First-principles data

A neutral Nb vacancy (V_Nb) in La3NbO7 in Cmcm, no. 63 (44-site supercell) was studied in HSE06, where its calculated widest gap in the density of states around E_F equals 2.065 eV, its calculated highest occupied to lowest unoccupied eigenvalue gap equals 0.000 eV, its net μ_spin per cell equals 5 μB and its maximum spin magnetic moment on a single atom equals 0.877 μB. When undoped La3NbO7 (phase not stated) is measured, the band gap is 3.9 eV (powder).
Within vdW-DF2, a freestanding sheet of ordered InSe0.75S0.25 in P2/m, no. 10 (1L nanosheet) (remark: doubtful: it includes the strain energy of another functional's geometry) is found to have a formation enthalpy of -0.43 eV per atom.
A substitutional O impurity at the C site (O_C) (site 4 of 6) in Ti2Ta2AlC3 in P3m1, no. 156 (with 4.17% oxygen) was studied in TASK, where its DOS near E_F (about ±0.4 eV) equals 0.274 states/eV per atom.
the CsNa2H2F(010) surface in Immm, no. 71 (d_slab = 6.9 Å) was studied in PBEsol, where its conduction band minimum below the vacuum level equals 0.84 eV.
Within r2SCAN+SOC, Ta2NbP3 in R32, no. 155 is found to have a DOS near E_F (about ±0.2 eV) of 0.145 states/eV per atom.
Within EAM (force field), Ti8FeCo7 in I4/mmm (close pair) is found to have a defect pairing energy (negative when pairing is favourable) of 0.018 eV.
Within r²SCAN, TiTa2C2 in C2/c, no. 15 is found to have a formation enthalpy of -0.78 eV per atom.
Within HSE06, the PtB(11-20) surface in P-3m1, no. 164 (d_slab = 4.6 Å) is found to have a DOS near E_F (about ±0.2 eV) of 0.243 states/eV per atom.
YCuSe2 in P2/m was studied in vdW-DF3-opt2, where its V/N equals 22.6 Å³/atom.
V9Se8 in P1, no. 1 was studied in LDA (remark: doubtful: it includes the strain energy of another functional's geometry), where its formation enthalpy equals -0.71 eV per atom.
BZrN2Cl in I-4m2, no. 119 was studied in r²SCAN, where its electron effective mass m* equals 1.29 m_e.
Sr3Cu2Ge3 in Cmcm, no. 63 was studied in WC, where its DOS near E_F (about ±0.4 eV) equals 0.509 states/eV per atom.
Within r2SCAN+rVV10, the RhNi4(101) surface in I4/m, no. 87 (d_slab = 9.0 Å) (remark: doubtful: it includes the strain energy of another functional's geometry) is found to have a surface energy of 2.88 J/m^2.
Within SevenNet-0 (machine-learned potential), InAlBSb3 in Cm is found to have a compression modulus of 50 GPa.
the Al2V2O7(001) surface in C2/c, no. 15 (d_slab = 14.5 Å) was studied in r2SCAN+D3(BJ)-ATM, where its surface energy equals 1.39 J/m^2.
Within r²SCAN, a neutral In vacancy (V_In) in FrInO2 in I-42d, no. 122 (32-atom supercell, elemental reference states) is found to have an E_form of 8.42 eV.
Within HLE17, a neutral W vacancy (site 1 of 3) in W3MoS3Te5 in P1 (24-atom cell) is found to have a calculated highest occupied to lowest unoccupied eigenvalue gap of 0.000 eV.
Within r2SCAN+rVV10, a sheet of CoPS3 in C2/m (2 layers) is found to have a conduction band minimum below the vacuum level of 4.79 eV.
Within HSE06, a neutral Se vacancy (V_Se) (site 3 of 3) in Sc6SnSe5 in C2/m, no. 12 (36-atom supercell, elemental reference states) (remark: doubtful: it includes the strain energy of another functional's geometry) is found to have an E_form of 3.95 eV.
Within PBEsol, the Ta2PtPd4(100) surface in C2/m, no. 12 (d_slab = 4.4 Å) is found to have a calculated band gap of 0.00 eV.
Within rVV10, a freestanding sheet of GeSbTe3 in R3m, no. 160 (1L nanosheet) is found to have a cleaving energy of 0.48 J/m^2.
the Ti4VGe3(101) surface in I4/mcm, no. 140 (d_slab = 4.4 Å) was studied in PBEsol, where its work function Φ equals 3.97 eV.
Zr2BN in Cmcm, no. 63 was studied in PET-OMat-S (machine-learned potential), where its V/N equals 12.9 Å³/atom.
the PbB2Se4(100) surface in I422, no. 97 (d_slab = 3.7 Å) was studied in PBEsol, where its calculated minimum vertical band gap equals 0.800 eV.
Rb2MnBr4 in I4/mmm, no. 139 was studied in LDA+U, where its maximum spin magnetic moment on a single atom equals 4.534 μB.
Within r2SCAN+rVV10, W2SnTe2S2Se2 in P1, no. 1 (remark: doubtful: it includes the strain energy of another functional's geometry) is found to have a formation enthalpy of -0.29 eV per atom.
Within PBEsol, Fr2Te3 in Cmc21 is found to have a compression modulus of 14 GPa.
Within r²SCAN, the PdAu2Sn6(100) surface in C2/m, no. 12 (d_slab = 5.0 Å) is found to have a work function Φ of 4.48 eV.
Pd3Al in P4/mbm, no. 127 was studied in MS0, where its DOS near E_F (about ±0.4 eV) equals 0.645 states/eV per atom.
The (11-20) surface of Zr4AuGaN2 in P-6m2 (6.5 Å film) was studied in PBEsol, where its DOS near E_F (about ±0.2 eV) equals 0.674 states/eV per atom.
Within r²SCAN, a neutral Rb vacancy (V_Rb) (site 2 of 3) in Rb3KCu2P2 in Pm, no. 6 (32-atom supercell, elemental reference states) is found to have an E_form of 1.01 eV.
Within HISS, the InRhO3 perovskite(100) surface (d_slab = 5.4 Å) (remark: doubtful: it includes the strain energy of another functional's geometry) is found to have a surface energy of 1.89 J/m^2.